Compound	Space group	Case	Functional	Remark	Average electron effective mass [m₀]	measured
ScInGa2O6	P3m1	under biaxial strain of +1% in the (0001) plane	WC	-	0.23	-
α-germanium monotelluride	R3m	under biaxial strain of +1.6% in the (11-20) plane	r2SCAN	-	0.23	-
Ga3AlSbPAs2	Pm	+0.75% biaxial strain in the (001) plane	PBEsol	doubtful	0.15	-
diopside (calcium magnesium disilicate)	-	-	PBE+D3(BJ)	-	0.44	-
Sr2OI2	Cmmm	-	r2SCAN	-	0.64	-
silver aluminum oxide (AgAlO2)	R3m	4.5 GPa	PBE	-	0.33	-
In3GaO6	R3	-	r²SCAN+rVV10	-	0.20	-
HfZrSe4	-	sheet, both in-plane lattice constants changed by +1%	PBEsol	doubtful	0.31	-
In3Al5P8	P3m1	-	PBEsol	-	0.39	-
10H-zinc(II) sulfide	-	4.5 GPa	r²SCAN+D3(BJ)-ATM	-	0.21	ZnS (phase not stated) at ambient pressure: electron mass = 0.28 m_e (300 K)
MgZnO2	C2/m	-3.6% uniaxial strain along [100], other dimensions held	LDA	-	0.29	-
berlinite aluminum orthophosphate	P3121	under biaxial strain of +2% in the (0001) plane	PBE	-	0.52	-
Mg3Zn2Cd3Se8	Pm	-	PBEsol	-	0.11	-
InGaS2	P-3m1	-	PBE+D3(BJ)	-	0.17	-
Sb2SeTe2	-	sheet	LDA	-	0.10	-
cubic barium titanium oxide	-	-	PBEsol	-	0.57	BaTiO3 (P4mm): electron mass = 6.5 m_e (n-type)